## V11FeB8 (P2/m)
r2SCAN results
average QTAIM atomic volume of V: 9.3 Å^3
average QTAIM atomic volume of Fe: 11.4 Å^3
average QTAIM atomic volume of B: 9.9 Å^3

## In₃NiMg₂ (#63)
r2SCAN results
average QTAIM atomic volume of Mg: 7.5 Å^3
average QTAIM atomic volume of Ni: 23.1 Å^3
average QTAIM atomic volume of In: 30.3 Å^3

## CuY₂La (#123)
r2SCAN results
average QTAIM atomic volume of La: 39.1 Å^3
average QTAIM atomic volume of Y: 22.5 Å^3
average QTAIM atomic volume of Cu: 28.6 Å^3

## Ba2Mn2S5 (P4/mmm)
r2SCAN results
average QTAIM atomic volume of Ba: 26.3 Å^3
average QTAIM atomic volume of Mn: 12.2 Å^3
average QTAIM atomic volume of S: 27.9 Å^3

## GaFe₂LaCa₂O₈ (#6)
r2SCAN+U results
average QTAIM atomic volume of Ca: 11.6 Å^3
average QTAIM atomic volume of La: 17.4 Å^3
average QTAIM atomic volume of Fe: 8.6 Å^3
average QTAIM atomic volume of Ga: 6.8 Å^3
average QTAIM atomic volume of O: 13.3 Å^3

## USr₂RbS₅ (#71)
r2SCAN+rVV10 results
average QTAIM atomic volume of Rb: 30.7 Å^3
average QTAIM atomic volume of Sr: 20.2 Å^3
average QTAIM atomic volume of U: 17.7 Å^3
average QTAIM atomic volume of S: 35.1 Å^3

## In₄Mg₂Ca (#139)
r2SCAN results
average QTAIM atomic volume of Ca: 16.1 Å^3
average QTAIM atomic volume of Mg: 8.2 Å^3
average QTAIM atomic volume of In: 35.5 Å^3

## ordered V₃Ge₀.₅Si₀.₅ (#200)
r2SCAN results
average QTAIM atomic volume of V: 11.4 Å^3
average QTAIM atomic volume of Ge: 18.2 Å^3
average QTAIM atomic volume of Si: 17.5 Å^3

## Pd₂LaCa (#38)
r2SCAN results
average QTAIM atomic volume of Ca: 14.5 Å^3
average QTAIM atomic volume of La: 23.7 Å^3
average QTAIM atomic volume of Pd: 29.7 Å^3

## GaMg₃N (#221)
r2SCAN results
average QTAIM atomic volume of Mg: 5.9 Å^3
average QTAIM atomic volume of Ga: 39.3 Å^3
average QTAIM atomic volume of N: 20.4 Å^3

## Zn₃Pd₂Ba₂ (#12)
r2SCAN results
average QTAIM atomic volume of Ba: 28.6 Å^3
average QTAIM atomic volume of Pd: 24.3 Å^3
average QTAIM atomic volume of Zn: 19.9 Å^3

## V3W3Cr2 (Immm)
r2SCAN results
average QTAIM atomic volume of V: 10.6 Å^3
average QTAIM atomic volume of W: 18.2 Å^3
average QTAIM atomic volume of Cr: 12.1 Å^3

## AlAuBaGe₂ (#107)
r2SCAN results
average QTAIM atomic volume of Ba: 25.3 Å^3
average QTAIM atomic volume of Au: 28.1 Å^3
average QTAIM atomic volume of Al: 11.7 Å^3
average QTAIM atomic volume of Ge: 24.2 Å^3

## Ga₅RhNi₄ (#123)
r2SCAN results
average QTAIM atomic volume of Ni: 12.1 Å^3
average QTAIM atomic volume of Rh: 16.1 Å^3
average QTAIM atomic volume of Ga: 11.6 Å^3

## C₈H₂₂N₈NiO₁₀ (#2)
r2SCAN+rVV10 results
average QTAIM atomic volume of Ni: 8.6 Å^3
average QTAIM atomic volume of C: 5.5 Å^3
average QTAIM atomic volume of O: 15.0 Å^3
average QTAIM atomic volume of N: 14.6 Å^3
average QTAIM atomic volume of H: 3.1 Å^3

## Pd₃SrP (#129)
r2SCAN results
average QTAIM atomic volume of Sr: 17.2 Å^3
average QTAIM atomic volume of Pd: 19.7 Å^3
average QTAIM atomic volume of P: 16.5 Å^3

## (C₆H₁₀N₂)Cl₂ (#2)
r2SCAN+rVV10 results
average QTAIM atomic volume of C: 10.4 Å^3
average QTAIM atomic volume of H: 3.8 Å^3
average QTAIM atomic volume of N: 12.7 Å^3
average QTAIM atomic volume of Cl: 32.2 Å^3

## RuCo₃S₈ (#148)
r2SCAN results
average QTAIM atomic volume of Co: 9.9 Å^3
average QTAIM atomic volume of Ru: 13.5 Å^3
average QTAIM atomic volume of S: 16.1 Å^3

## IrInO₄ (#109)
r2SCAN results
average QTAIM atomic volume of In: 11.4 Å^3
average QTAIM atomic volume of Ir: 11.7 Å^3
average QTAIM atomic volume of O: 11.9 Å^3

## PuHCl5 (C2/c)
r2SCAN+rVV10 results
average QTAIM atomic volume of Pu: 18.3 Å^3
average QTAIM atomic volume of H: 2.6 Å^3
average QTAIM atomic volume of Cl: 31.5 Å^3

## ZnAu₆Ba₂Si (#225)
r2SCAN results
average QTAIM atomic volume of Ba: 26.2 Å^3
average QTAIM atomic volume of Au: 28.3 Å^3
average QTAIM atomic volume of Zn: 11.9 Å^3
average QTAIM atomic volume of Si: 10.1 Å^3

## Zn₂Pd₆Fe (#136)
r2SCAN results
average QTAIM atomic volume of Fe: 10.1 Å^3
average QTAIM atomic volume of Pd: 16.1 Å^3
average QTAIM atomic volume of Zn: 11.0 Å^3

## Al₇Zn₂Mo₂ (#12)
r2SCAN results
average QTAIM atomic volume of Mo: 27.1 Å^3
average QTAIM atomic volume of Zn: 19.1 Å^3
average QTAIM atomic volume of Al: 11.4 Å^3

## In₃Pd₁₂Fe (#123)
r2SCAN results
average QTAIM atomic volume of Fe: 10.8 Å^3
average QTAIM atomic volume of Pd: 16.2 Å^3
average QTAIM atomic volume of In: 14.6 Å^3